DFT results

When one nickel atom on an unsupported, defect-free monolayer of 1T-SnS2 is calculated with rev-vdW-DF2 on r2SCAN+rVV10 geometries (remark: not checked against measurements), the penetration barrier through the sheet from the landing site is 2.12 eV.
When a Si atom (bonded to 3 O at 1.63 to 1.64 Å and 1 Si at 2.42 Å; 1.4 Å from the defect's centre; 3.9 Å into the amorphous SiO2 from the interface) at an O vacancy (charge 0; 3.1 Å into the amorphous SiO2 from the interface) in a stack of SiO2 on Si(001) is calculated with r2SCAN ΔSCF on HSE06 geometries (remark: atoms' shifts narrowly missed their lab check; one small model of the interface; the frozen core made Si's shifts 12% too large in test molecules; includes this model's interface dipole), the Si 2p XPS chemical shift from the mean binding energy inside the defect-free silicon is 3.45 eV.
When S on C's site in 4H-SiC in P63mc (4H polytype, hexagonal (h) C site, charge +2, no free-carrier scattering, 1e20 defects/cm³) is calculated with HSE06 (partly with r2SCAN force constants) + T-matrix and Boltzmann transport (remark: the same calculation in r2SCAN missed its lab check on dopants that give free carriers; the defect's scattering is probably a little low), the mean phonon relaxation rate due to defect scattering at 2 THz is 0.071 ns⁻¹, the mean phonon relaxation rate due to defect scattering at 3 THz is 0.40 ns⁻¹, the mean phonon relaxation rate due to defect scattering at 4 THz is 1.6 ns⁻¹, the mean phonon relaxation rate due to defect scattering at 6 THz is 23 ns⁻¹, the mean phonon relaxation rate due to defect scattering at 8 THz is 140 ns⁻¹ and the mean phonon relaxation rate due to defect scattering at 12 THz is 63 ns⁻¹.
We ran hybrid DFT (HSE06) on Pca2₁ ZrO2 with 12.5% Sb on cation sites, compensated by vacancies on 3.12% of O sites (stress-free, one quasi-random Zr28Sb4O62 cell) and found that its mean static dielectric constant at fixed strain is 35.9, its static dielectric constant along the long a axis at fixed strain is 24.0, its εb at fixed strain (static) is 33.2 and its low-frequency dielectric constant along [001], the polar axis, at constant strain is 50.4.